Simulation summary

monoclinic HfO2 (space group P21/c), Sc on Hf's site next to Si on Hf's site, charge -2, spin 1/2, about C1 symmetry, nucleus: O with 1 Si at 1.68 Å and 2 Hf at 2.11 to 2.19 Å, 1.68 Å from the atom with the most spin by PBEsol on HSE06 geometries -> isotropic ¹⁷O hyperfine coupling a -63.7 MHz, axial ¹⁷O hyperfine coupling b (A∥ = a + 2b) -7.87 MHz, quadrupole coupling eQVzz/h of ¹⁷O -3.07 MHz, net spin on the atom (in its Voronoi cell) 0.053 electrons
alpha-Al2O3 (space group R-3c), Mg on Al's site next to N on O's site, charge 0, spin 1, about C1 symmetry, nucleus: O with 3 Al at 1.83 to 1.94 Å and 1 Mg at 2.07 Å, 2.7 Å from the atom with the most spin by DD-PBE0 on HSE06 geometries -> isotropic ¹⁷O hyperfine coupling a -6.38 MHz, axial ¹⁷O hyperfine coupling b (A∥ = a + 2b) -4.74 MHz, net spin on the atom (in its Voronoi cell) 0.049 electrons